Calculated properties

| Formula | Space group | Case | Theory | Result |
|---|---|---|---|---|
| Ca$_2$TiPbO$_6$ | Fm$\bar{3}$m | - | SevenNet-0 (machine-learned potential) | ΔH$_f$ -2.29 eV atom⁻¹ |
| LiTaF$_3$ | P6$_3$/mmc | - | GGA-PBEsol | N(E) within ~0.2 eV of E$_F$ 0.896 states/eV per atom |
| In3AlGaAs5 | Cm | -1% uniaxial strain along [010] | HSE06@PBE | theoretical min. direct gap 0.823 eV |
| GeTeO$_4$ | Cmmm | - | LDA | theoretical min. direct gap 1.618 eV |
| Sr2ScRuO6 | R-3 | - | GGA-PBE | ρ$_{calc}$ 5.327 g/cm3; average nearest-neighbor distance 2.101 angstrom; cell length a 5.707 angstrom; lattice parameter c 13.83 angstrom; average nearest-neighbor distance at the 6-coordinate Sc site 2.094 angstrom |
| In$_5$GaTe$_2$Se$_4$ | - | two-dimensional crystal, -1.5% biaxial strain in its plane | GGA-PBEsol | average nearest-neighbor distance 2.629 angstrom; vertical distance between the top and bottom atoms 5.630 angstrom; shortest Ga–X distance (X in the first shell) 2.475 angstrom; maximum first-shell Ga–neighbour separation r$_{max}$ 2.603 angstrom |
| 1T-SnSe2 | P-3m1 | -1% biaxial strain in the (0001) plane | vdW-DF | minimum optical phonon frequency ω$_{min}$ at the Γ point (imaginary modes negative) 110.1 1/cm |
| TiNi | P-6m2 | at 7.5 GPa | GGA-PBEsol | N(E) within ~0.2 eV of E$_F$ 1.279 states/eV per atom; average electron speed at the Fermi level 2.402 10⁵ m/s |
| MnFeCo$_6$ | P4/mmm | - | optB86b-vdW | ΔH$_f$ 0.05 eV atom⁻¹ |
| GaAlNAs | P3m1 | on the lattice of GaAlNP | GGA-PBE | average nearest-neighbor distance 2.076 angstrom; average nearest-neighbor distance at the 4-coordinate As site 2.328 angstrom |
| AuAg$_3$ | R$\bar{3}$m | - | GGA-PBE | ΔH$_f$ -0.02 eV atom⁻¹ |
| Cd$_8$S$_7$Se | P3m1 | - | Stillinger-Weber (force field) | average volume per atom 25.2 Å³/atom |